Computed values

* trigonal Pd3Se2Te8Ti2 [P3m1, #156], niobium at the titanium position (next to 3 Se and 3 Te), 1 in 6: r²SCAN+SOC (remark: doubtful: it includes the strain energy of another functional's geometry) substitution energy 1.33 eV
* hexagonal Fe5Ge3 [P6_3/mcm, #193]: r2SCAN density of states within about 0.4 eV of the Fermi level 0.678 states/eV per atom, spin polarisation near the Fermi level -51.73 %, largest spin moment on one atom 2.845 μB [measured: Fe5Ge3 (B8_2, P63/mmc): ordered moment 2.4 μB (for Fe, 0 K, 2c site)]